Computed values

1. H-terminated Si(100)-(2×1), one H per dimer atom, etch step (*Si)2(*SiH)SiF + HF(g) → (*Si)2SiF2 + *SiH2 (HF breaking the Si-Si dimer bond), A = 1.18 nm² per surface cell: r2SCAN+rVV10 ZPVE correction to the activation barrier from the adsorbed state -0.10 eV, ZPE correction to the transition-state energy (vs. separated reactants) -0.03 eV, zero-point correction to the adsorption energy before reaction 0.07 eV, zero-point contribution to the reaction energy, referenced to the separated reactants and taken to the product 0.03 eV
2. amorphous SiO2 with 4.1 OH per nm², reaction WF6 → WF5* + F* at a full inhibitor layer of acetic acid (bound by AcOH + OH* → C2H3O2* + H2O; 3.4 per nm²), 1.45 nm² cell: r2SCAN+rVV10 (remark: one patch of a glass that a learned potential made; the slab has a lower form) Bader charge of the reacting Si atom at the transition state 3.37 e, Bader charge of the reacting O atom at the transition state -1.37 e, Bader charge of the reacting W atom at the transition state 3.45 e, Bader charge of the reacting F atom at the transition state -0.85 e
3. the reaction cyclo[C(C(C)(CH))CHCHCCHCH]* → CHCHC(C(C)(CH))CHCHC* on Ru(10-11): rev-vdW-DF2 (remark: this method missed its lab check) intrinsic activation energy of the surface step, from the adsorbed reactant 1.03 eV
4. hydroxylated m-HfO2(-111) with terminal and bridging OH coverages of 2.3 and 2.3 nm⁻², C atom (bonded to H and 2 N; C-N 1.33 Å) of intact adsorbed 1,2,4-triazole, coverage = 0.76/nm2: HSE06 ΔSCF on r2SCAN+rVV10 geometries (remark: its lab check passed, but had no case like this) BE(C 1s) relative to E_vac of the surface prior to adsorption (single-line experimental calibration) 292.23 eV
5. gaseous Rh(CNMe), name: (methyl isocyanide)rhodium: ωB97M-V without VV10//ωB97X-D3(BJ) electric dipole moment 1.85 D
6. low-density amorphous InGaZnO4 (5.53 g/cm³), Zn atom (bonded to 4 O; 3.46 Å from the defect) at an O vacancy holding one H (charge +1; as H on metal; the missing O was bonded to 2 In and 1 Zn; nearest metals In at 1.9 Å, In at 2.0 Å, In at 3.2 Å, Zn at 3.4 Å and In at 3.4 Å): HSE06 on r2SCAN geometries (remark: such values missed their lab check; a learned potential made the glass; includes a lasting rearrangement of the glass) QCC C_Q for Zn-67 -33.4 MHz
7. near-interface C dangling bond with three Si back-bonds at SiO2 on both polar faces of 4H-SiC, in model 3, 1.0 Å from the SiO2/4H-SiC(000-1) C-face interface (interface 2), on the 4H-SiC side: HSE06 (remark: one site in one model) total spin magnetic moment (q = 0) 1 Bohr magnetons, shortest bond length of the C atom, to Si, charge state 0 1.83 Å, intrinsic atomic orbital (IAO) partial charge of C in charge state 0 -0.83 e, maximum Hirshfeld spin moment on a single atom (C), charge state 0 0.61 Bohr magnetons
8. clean Co(0001) surface versus an a-SiO2 surface with 4.1 OH groups per nm², initial uptake of (cyclopentadienyl)trimethoxohafnium with no inhibitor, at 10 Pa precursor: transition-state theory on rev-vdW-DF2//r2SCAN+rVV10 (no better than guessing on published processes) (remark: this method missed its lab check on sticking probabilities; first steps on ideal surfaces, not a film's selectivity; one patch of a glass that a learned potential made; the slab has a lower form; this approach missed its lab check on selectivity; uptake on Co(0001) may be too high) log10 uptake rate on Co(0001) minus log10 uptake rate on SiO2 at 150 °C 0.0, log10 uptake rate on Co(0001) minus log10 uptake rate on SiO2 at 250 °C 0.3, log10 uptake rate on Co(0001) minus log10 uptake rate on SiO2 at 350 °C 1.2
9. gas-phase reaction AlMe2(NEt2) → AlHMe2 + EtN=CHMe: r2SCAN-D4//PBE0-D3(BJ) (remark: not checked against measurements; the saddle lies below the separated products) ΔH^‡(298 K), single step 121.6 kJ/mol
10. tetragonal P42/nmc HfO2 with Zr substituting 50% of the cations, stress-free, Hf16Zr16O64 SQS supercell, one configuration: HSE06 calculated band-gap energy (counting any defect levels) 5.97 eV
11. aqueous cleavage of the Si-O bond of Si(OH)-O at a corner of the cube Si8O12, whose other corners bear H (a cluster model of SiO2) by OH⁻, associative attack at 1 molar etchant, with 3 more water molecules included explicitly: r2SCAN-D4/SMD//B3LYP-D4 (remark: this method missed its lab check; the change with temperature is unreliable) per-bond log10 TST rate (rate in s⁻¹) for 1 M etchant at T = 80 °C 2.6
12. Si0.5Ge0.5(100)-(2×1), with one H on each dimer atom versus amorphous HfO2 with 6.7 OH per nm², initial uptake of tetrakis(dimethylamido)hafnium after the inhibitor butanethiol (100 Pa; a layer with a one-molecule gap in each cell wherever it stays), at 10 Pa precursor: transition-state theory on optB88-vdW//r2SCAN+rVV10 (no better than guessing on published processes) (remark: r2SCAN+rVV10 missed its lab check on sticking probabilities; first steps on ideal surfaces, not a film's selectivity; one patch of a glass that a learned potential made; this approach missed its lab check on selectivity; uptake on H-terminated SiGe may be too low; uptake on HfO2 is rough) log10 of the uptake rate on H-terminated SiGe over that on HfO2 (150 °C) -0.7, log10 of the uptake rate on H-terminated SiGe over that on HfO2 (250 °C) -1.7, log10 of the uptake rate on H-terminated SiGe over that on HfO2 (350 °C) -2.0
13. SiMe3(OMe) adsorbed on hydroxylated monoclinic ZrO2(-111), with 4.5 bridging OH per nm², coverage 0.75 per nm², intact: RPBE-D3//r2SCAN+rVV10 (remark: not checked against measurements; a bond of the surface opens) adsorption energy E_ads (negative = exothermic) -0.95 eV
14. V_O near the Si2N2O/Si(001) interface, site with 2 bonded Si neighbours, 0.1 Å into Si from interface 2: HSE06 (remark: one site in one model; shallow levels aren't counted) equilibrium charge state for any Fermi level position in the Si gap 0.00 e
15. (CH3)3CNH2* → (CH3)3CNH* + H* on Mo(111): harmonic transition-state theory on RPBE//rev-vdW-DF2 decadic logarithm of the forward rate coefficient in s⁻¹ at 200 °C 2.4, decadic logarithm of the forward rate coefficient in s⁻¹ at 300 °C 4.1, decadic logarithm of the forward rate coefficient in s⁻¹ at 400 °C 5.4, lg(k_rev/s⁻¹) at 300 °C, site-normalised, unit coverages 0.3, log10 of the reaction probability per incident gas molecule at 300 °C -8.0
16. Sr-substituted m-phase Hf0.5Zr0.5O2 (P21/c) with a Sr cation fraction of 3.12% and a compensating O-vacancy fraction of 1.56%, 0% biaxial strain relative to the polar phase's (001) plane, lowest-energy orientation for this phase, one Zr16Hf15SrO63 SQS cell: r2SCAN+rVV10 average dynamical charge of Sr, Born (transverse) 2.67 e, average dynamical charge of Hf, Born (transverse) 5.16 e, average dynamical charge of Zr, Born (transverse) 5.23 e, average dynamical charge of O, Born (transverse) -2.60 e